Calculated properties

crystal	space group	case	theory	remark	result
elementary reaction WO₂* → WO* + O* on Si-terminated WSi₂(112) (tetragonal phase) at a preadsorbed Si coverage of 16.9 nm⁻²	-	1.24 nm² surface supercell	harmonic transition-state theory on optB88-vdW//rev-vdW-DF2	the same calculation in rev-vdW-DF2 missed its lab check on clean surfaces' barriers; the layer has a lower arrangement that the search missed; the surface itself rearranges	log10 of the reaction probability per gas-surface collision at 300 °C 0.0
N adsorbed on clean Rh(111), coverage 1.3 nm⁻²	-	reaction 1/2 N2(g) → N(surface), surface unit cell of 0.75 nm²	RPBE//r2SCAN+rVV10	r2SCAN+rVV10 missed its lab check; its electronic state is in doubt; r2SCAN+rVV10's magnetism here may be an artefact	average reaction energy from zero to this coverage -0.03 eV
metal–ferroelectric–metal stack (P4mm PbZr₀.₅Ti₀.₅O₃ (001) film, CoAl (001) electrodes with Co termination, short-circuited)	-	17 cation planes thick, ending in PbO, ordered alloy, CsCl-type CoAl strained to fit the film, abrupt single-domain model	PBEsol on r2SCAN+rVV10 geometries	the same calculation in HSE06 missed its lab check; sensitive to spin	φBn at the interface where P points from the electrode into the film 1.06 eV; conduction-band offset from the electrode Fermi level (P toward the interface) 0.32 eV; hole injection barrier at the electrode from which the polarization points away 1.33 eV; Schottky barrier for holes ΦBp (P toward the contact) 2.08 eV
cubic Sc₂O₃	Ia-3	Al_Sc-Al_Sc complex, charge +1, C1 symmetry, atom: the defect's Al with the shorter distance to its nearest O, with 5 O as neighbours	PBEsol at r2SCAN's lattice	-	largest wavenumber from the one-atom partial Hessian (rest of the lattice frozen) 364 cm⁻¹
amorphous indium-gallium oxide (1:2 In:Ga)	-	O atom (bonded to 1 In and 2 Ga at 1.87 to 2.12 Å), quenched structure 3, no defects	DFT-r2SCAN	such values missed their lab check; a learned potential made the glass	¹⁷O quadrupolar coupling constant C_Q 6.03 MHz; EFG asymmetry parameter η 0.24
SiHMe3 adsorbed on GaN(0001), with OH on three in four of the top Ga atoms and H2O on the rest	-	coverage 0.95 per nm², intact	HSE06-D3//r2SCAN+rVV10	not checked against measurements; the slab has an unscreened polarization field; the surface is metastable, as it has a lower form	adsorption energy (negative if bound) -0.40 eV
H-covered Si(111)	-	reaction SnCl2(g) + H* → SnHCl2* (insertion in a surface bond) at a surface Si atom, 1.15 nm² cell	transition-state theory on HSE06-D3(BJ)//r2SCAN+rVV10 with a ωB97M-V cluster correction	not checked against measurements	log10(kf/s⁻¹) at 800 °C starting from the adsorbed pre-reaction complex 4.9; log10(kf/s⁻¹) at 1000 °C starting from the adsorbed pre-reaction complex 6.1
cubic diamond (C)	-	point defect Hg_C, charge 0, spin 1, about C2v symmetry, nucleus: C with 4 C at 1.52 to 1.55 Å, 2.28 Å from the atom with the most spin, mean of 6 alike	r2SCAN on HSE06 geometries	in a test radical the isotropic part was over 25% off the all-electron value	isotropic HFCC for ¹³C 17.7 MHz; dipolar part of the ¹³C hyperfine interaction, (A∥ − A_iso)/2 2.33 MHz
lone tin adatom on suspended monolayer 1H-MoSe₂ with one oxygen dopant replacing an Se atom of the upper face	-	binding site reached from above, in-plane periodic sheet, 81 atoms per cell excluding the adatom	r2SCAN+rVV10	-	HOMO energy relative to the vacuum level on the atom's side -4.30 eV; lowest unoccupied molecular orbital (LUMO) energy with respect to the vacuum on the atom's side of the sheet -4.01 eV
Ir(111) surface with a 1/4 ML (2×2) oxygen overlayer in fcc hollow sites	-	Br atom (bonded to 3 Ir of the surface; Br-surface Ir 2.54 to 2.80 Å) of reacted SiBr4 (split into Br2Si (on Ir and O) and 2 × Br (on Ir)), at a coverage of 0.98/nm²	r2SCAN ΔSCF on r2SCAN+rVV10 geometries	its lab check passed, but had no case like this; other products may be lower	EB(Br 3d5/2) (EF = 0, calibrated to one experimental line) 68.47 eV
reaction Ru(cymene)(chd)* → Ru(cyclo[CH2CHCHCHCHCH])(cymene)* + H* on Ru(10-15) precovered with 5.9 CO per nm²	-	1.69 nm² cell, chd: 1,3-cyclohexadiene, cymene: p-cymene	rev-vdW-DF2	the barrier may be too high, as the path starts above the reactants' lowest state	length of the breaking C-H bond in the transition state 1.42 Å; imaginary frequency of the transition state (magnitude, rigid slab) 643 cm⁻¹; q_Bader(ads) at the TS -0.09 e; ZPVE correction to the forward barrier height -0.10 eV
H* + BF* → B* + HF* on Pt(111)	-	-	harmonic transition-state theory on rev-vdW-DF2	this method missed its lab check on barriers; the saddle is only one stage's, and another may be higher; DFT didn't follow the whole path	log10 of the forward rate constant in s⁻¹ at 200 °C, per site at unit coverages -12.2; log10 of the forward rate constant in s⁻¹ at 300 °C, per site at unit coverages -7.8; log10 of the forward rate constant in s⁻¹ at 400 °C, per site at unit coverages -4.7; log10 of the reverse rate constant in s⁻¹ at 300 °C, per site at unit coverages 10.0
low quartz (SiO₂)	-	P_Si-Va_Si complex, spin state with total moment 1 μB for defect charge 0 and 0 μB for defect charge -1, metastable form of the defect at charge -1	HISS	such values missed their lab check	lattice relaxation energy in charge state 0, starting from the relaxed structure of charge state -1 2.20 eV; lattice relaxation energy in charge state -1, starting from the relaxed structure of charge state 0 2.36 eV
a-InGaZnO (In:Ga:Zn = 10:1:1)	-	O atom (bonded to 2 In and 1 Ga; 2.94 Å from the defect) at interstitial H (charge -1; as a hydroxyl; nearest metals Ga at 2.7 Å, Zn at 2.7 Å, In at 2.8 Å, In at 3.0 Å and In at 3.2 Å)	HSE06 on r2SCAN geometries	such values missed their lab check; a learned potential made the glass; it may ionize in a larger cell; metals trap two of the electrons, and in HSE06 such forms are almost never as stable as charge +1; includes a lasting rearrangement of the glass	¹⁷O quadrupolar coupling constant C_Q 5.34 MHz
rock salt GaN with Mg on 12.5% of the cation sites and Ge on 12.5% of the cation sites	-	stress-free, one quasi-random Ga36Mg6Ge6N48 cell	r2SCAN+rVV10	this method missed its lab check	relative energy (wurtzite phase = 0) 701.6 meV per formula unit
initially bare Mo(211), after adsorbing 6.2 Br per nm²	-	reaction HBr(g) → Br(surface) + 1/2 H2(g), 0.97 nm² cell	rev-vdW-DF2//r2SCAN+rVV10	r2SCAN+rVV10 missed its lab check; r2SCAN+rVV10's magnetism here may be an artefact	average reaction energy from zero to this coverage -2.36 eV
dissociation of adsorbed CH₂CHCH₂ into CH₂CCH₂* and H* on Ni-terminated δ-Ni₂Si(100) (lattice parameters b < a < c) bearing 1.9 Cl atoms per nm²	-	1.05 nm² surface supercell	rev-vdW-DF2	-	length of the breaking C-H bond in the transition state 1.92 Å; imaginary frequency of the transition state (magnitude, rigid slab) 435 cm⁻¹; q_Bader(ads) at the TS -0.59 e; ZPVE correction to the forward barrier height -0.20 eV
NbB2	P6/mmm	Ga on B's site	PBEsol on r2SCAN geometries	not checked against measurements	heat of solution of gallium (references: bulk Ga and bulk B) 3.56 eV
hydroxylated monoclinic HfO₂(-111) with terminal and bridging OH densities of 2.3 and 2.3 nm⁻² respectively	-	band of the C-H stretch of CH bonded to two C and Hf (10 modes per cell) at the reacting site after the step O-H* + HfCp2Cl2 → O-Hf(C5H5)2Cl* + HCl, 1.3 nm² supercell	r2SCAN+rVV10	not checked against measurements; the product may have lower forms	infrared band strength per cell for out-of-plane polarisation 20 km/mol
amorphous gallium-zinc oxide (1:5 Ga:Zn)	-	O atom (bonded to 1 Ga and 3 Zn; 3.40 Å from the defect) at an O vacancy holding one H (charge -1; as H on metal; the missing O was bonded to 1 Ga and 3 Zn; nearest metals Ga at 1.7 Å, Zn at 1.8 Å, Zn at 2.3 Å, Zn at 2.6 Å and Zn at 3.1 Å)	HSE06 on r2SCAN geometries	such values missed their lab check; a learned potential made the glass; it may ionize in a larger cell; metals trap two of the electrons, and in HSE06 such forms are almost never as stable as charge +1	¹⁷O quadrupolar coupling constant C_Q 2.98 MHz
fully strained Si₀.₅Ge₀.₅ on Si(001)	-	Si vacancy (charge 0; 4.9 Å into the Si0.5Ge0.5 from the interface; nearest its centre are Si at 2.0 Å, Si at 2.0 Å and Ge at 2.1 Å) in a stack	PBEsol on HSE06 geometries	atoms' shifts narrowly missed their lab check; one small model of the interface	average initial-state Si 2p BE shift due to the defect for 2 atoms 2.0 Å from its center 0.45 eV; average initial-state Ge 2p BE shift due to the defect for 2 atoms 2.1 Å from its center 0.04 eV; initial-state Si 2p BE with the defect minus that without it, for one atom 3.5 Å from the defect center 0.33 eV; initial-state Ge 2p BE with the defect minus that without it, for one atom 3.5 Å from the defect center 0.12 eV; average initial-state Ge 2p BE shift due to the defect for 2 atoms 3.6 Å from its center 0.11 eV; initial-state Si 2p BE with the defect minus that without it, for one atom 3.8 Å from the defect center -0.06 eV
amorphous In-Ga-Zn oxide (In:Ga:Zn = 3:1:2)	-	In atom (bonded to 5 O and 1 H; to 6 O without the defect; 2.16 Å from the defect) at an O vacancy with one H 2.0 Å away (charge -1; as H on metal; the missing O was bonded to 3 In; the metals nearest to the vacant site are In at 1.7 Å, In at 1.7 Å, In at 2.2 Å, Ga at 3.6 Å and Ga at 3.6 Å)	DFT-r2SCAN	such values missed their lab check, which had only other elements; a learned potential made the glass; metals trap two of the electrons, and in HSE06 such forms are almost never as stable as charge +1	C_Q(¹¹⁵In) -126 MHz; EFG asymmetry parameter η 0.71
amorphous In-Ga oxide (In:Ga = 1:5)	-	Ga atom (bonded to 5 O; to 6 O without the defect; 2.20 Å from the defect) at an O vacancy holding two H (charge +2; as one H on metal and a hydroxyl; the missing O was bonded to 3 Ga; nearest metals Ga at 1.9 Å, Ga at 2.2 Å, Ga at 2.3 Å, In at 3.5 Å and Ga at 3.7 Å)	DFT-r2SCAN	not checked against measurements; a learned potential made the glass; without the cell's charged background, about 0.2 eV higher per unit of positive charge; with the core hole its sign may differ	initial-state contribution to the Ga 1s binding energy shift from the average over Ga atoms in the defect-free film 0.26 eV; initial-state gallium 1s core-electron binding energy minus that of the same atom without the defect 0.93 eV
beta-Si₃N₄	-	C_N-Hᵢ complex, on N bonded to 3 Si at 1.74 Å on average, magnetization 1 μB per cell at charge -1 and 0 μB per cell at charge -2, not the lowest-energy form at charge -1	DFT-HSE06	one charge is never the lowest (negative U); the pair isn't bound at some charges; such energies were too low in their lab check	vertical photoionisation energy for electron release from charge state -2 4.02 eV; classical (Franck-Condon) emission energy for radiative hole capture at charge -2 1.75 eV